Simulation summary

A surface Ru atom (bonded to H and 9 Ru, and to Si of the adsorbate; 1.1 Å below the adsorbate-free surface's top heavy atom; one of 3 alike) beside reacted trisilylamine (split into H4NSi3 (on O and Ru) and 5 × H (on Ru)) on Ru(0001) with a quarter monolayer of atomic oxygen adsorbed at hcp hollows in a (2×2) arrangement (surface coverage 0.99 nm⁻²) was studied in RPBE ΔSCF on r2SCAN+rVV10 geometries (remark: its lab check passed, but had no case like this; other products may be lower), where its Ru 3d5/2 core-electron binding energy (CEBE) from E$_F$ on a scale anchored to one measured line equals 279.75 eV and its ΔBE(Ru 3d5/2) vs. the substrate peak equals -0.24 eV.
Within r2SCAN ΔSCF on r2SCAN+rVV10 geometries, a surface Ru atom (bonded to 6 Al and 4 Ru, and to Cl of the adsorbate; 0.1 Å above the adsorbate-free surface's top heavy atom; one of 2 alike) beside reacted SiH2Cl2 (split into ClSi (on Ru), 2 × H (on Ru) and Cl (on Al and Ru)) on bare RuAl(110) (coverage 1.00 per nm²) (remark: its lab check passed, but had no case like this; its calibration, in a metal, may not carry over; other products may be lower) is found to have a Ru 3d5/2 core-electron binding energy (CEBE) from E$_F$ on a scale anchored to one measured line of 278.67 eV.